| Compound | Space group | Theory | Result |
|---|---|---|---|
| MgPd6Cu2 | P-3m1, No. 164 | r2SCAN meta-GGA | average QTAIM atomic volume of Mg 5.1 Å^3; average QTAIM atomic volume of Pd 16.7 Å^3; average QTAIM atomic volume of Cu 11.8 Å^3 |
| La6SnSb | P4/mmm | r2SCAN meta-GGA | average QTAIM atomic volume of La 28.7 Å^3; average QTAIM atomic volume of Sn 41.5 Å^3; average QTAIM atomic volume of Sb 41.1 Å^3 |
| KBaGaTe3 | Cmcm, No. 63 | r2SCAN+rVV10 | average QTAIM atomic volume of K 23.1 Å^3; average QTAIM atomic volume of Ba 29.3 Å^3; average QTAIM atomic volume of Ga 19.0 Å^3; average QTAIM atomic volume of Te 52.5 Å^3 |
| MgCoSi2 | Cmcm, No. 63 | r2SCAN meta-GGA | average QTAIM atomic volume of Mg 5.5 Å^3; average QTAIM atomic volume of Co 15.6 Å^3; average QTAIM atomic volume of Si 16.6 Å^3 |